Calculated properties

CuAu-ordered Ga0.5Al0.5As (space group P-4m2, tetragonal), Fe_Al defect, atomically ordered alloy by r2SCAN with HSE06 band edges (remark: this method missed its lab check) -> highest stable charge 0.00 e, lowest stable charge -1 e
pristine (001) facet of m-HfO2, surface Hf atom (bonded to 6 O; 0.9 Å below the adsorbate-free surface's top heavy atom) beside reacted H2O2 (split into HO2 (on Hf) and H (on O)), 0.95 nm⁻² coverage by HSE06 ΔSCF on r2SCAN+rVV10 geometries (remark: its lab check passed, but had no case like this; the surface is metastable, as it has a lower form; its calibration, in a metal, may not carry over; other products may be lower; less sure for a transition metal in a compound) -> core-level Hf 4f7/2 binding energy (from the vacuum level of the adsorbate-free surface, calibrated to one measured line) 22.15 eV
Mo3Si (space group Pm-3n), Co migration by the vacancy mechanism, on Mo's site, paired with a vacancy of Mo, rich limits set by the pure elements or spontaneous vacancies, ignoring other compounds by r2SCAN (remark: this method missed its lab check; an upper bound; diffusion in real samples may be far faster) -> activation energy of diffusion with equilibrium vacancies (Mo-rich) 4.21 eV, activation energy of diffusion with equilibrium vacancies (Si-rich) 3.77 eV
clean Si(111)-(2×2) adatom–rest-atom surface, Cl atom (in Cl3Si; bonded to Si; one of 3 alike) of reacted SiCl4 (split into Cl3Si (on Si) and Cl (on Si)), 0.65 nm⁻² coverage by r2SCAN on r2SCAN+rVV10 geometries (remark: the real surface's full reconstruction is left out; other products may be lower) -> Bader charge of Cl (ground state) -0.74 e, Bader charge of Cl (with the core hole, counting its charge) -0.01 e, adsorbate's gain of Bader electrons with the core hole (which overstates the charge transfer) 0.33
beta-Si3N4 (space group P6_3/m, hexagonal), Ge_Si-Hf_Si associate, N↑ − N↓ equivalent to 1 μB at q = -1 and 0 μB at q = -2, higher-lying local minimum at q = -2 by r2SCAN (remark: one charge is never the lowest (negative U); such energies were too low in their lab check) -> vertical photoionization energy (electron release from charge -2) 2.07 eV, vertical emission energy if radiative (hole capture at charge -2) 2.92 eV
Pt_3 cluster adsorbed on Rh(111), no reaction with the surface by RPBE (remark: the same calculation in r2SCAN+rVV10 missed its lab check) -> energy of the heaped or upright form less the flat-lying form 1.28 eV
amorphous La2Si2O7, reaction La-O + CH3OH → La-OCH3 + H-O of one molecule with one La-O bond, at one 2.36 Å bond picked for a low transition state, with the attacked La bonded to 6 O, and the leaving O to 1 Si and 2 La at angles of 101° and 165° to the bond by PBE0-D3(BJ) on r2SCAN+rVV10 geometries (remark: not checked against measurements; a learned potential made the glass; other bonds change too; the search is unsure in glasses with a metal) -> energy of the molecule beside the bond before it reacts (relative to the free gas and the empty glass) -1.01 eV
TaN (space group P-6m2, hexagonal), Ge_Ta defect by optB86b-vdW on r2SCAN geometries (remark: not checked against measurements) -> solution energy (against bulk Ge and bulk Ta) 4.40 eV